DFT results

formula, symmetry, system, theory, remark, result
GaCaH5, P21, biaxially strained by +3% in the (001) plane, r2SCAN, doubtful, avg. NN distance rNN 1.809 angstrom; minimum distance from H to its nearest neighbors 1.562 angstrom
TiZrS6, Pm, "[010], [001] shear strain component = +3.6%", r2SCAN+D3(BJ), -, avg. NN distance rNN 2.287 angstrom; minimum distance from Zr to its nearest neighbors 2.565 angstrom; longest Zr–neighbour distance in the first coordination sphere 2.707 angstrom
Al3PAsSb, Cm, +2.25% shear strain between [010] and [001], HSE06, -, avg. NN distance rNN 2.442 angstrom; minimum distance from Al to its nearest neighbors 2.364 angstrom; longest Al–neighbour distance in the first coordination sphere 2.637 angstrom
1T-VS2, P-3m1, +1.12% shear strain between [11-20] and [0001], r2SCAN+D3(BJ), -, avg. NN distance rNN 2.351 angstrom; minimum distance from S to its nearest neighbors 2.351 angstrom; longest S–neighbour distance in the first coordination sphere 2.353 angstrom